Calculated properties

## CMgN2Ti2 (space group P-3m1), double counting: fixed, bands: r2scan, kelvin: 600
r2SCAN+DMFT at 600 K with a fixed double counting results
magnetic ions' share of the states at the poorer edge of the gap by DMFT, taken as 0 if there is no gap or a wide band sets it: 0.00 %

## CrGe2V (space group Pbam)
r2SCAN results
remark: the magnetic order is undecided
net magnetic moment: 0.00 μB per atom

## Ca5Mn8O24Sr3 (space group Pm)
r2SCAN results
volume: 10.5 Å³ per atom

## F7TaTi (space group C2/m)
r2SCAN+U+rVV10 results
formation energy: -3.46 eV per atom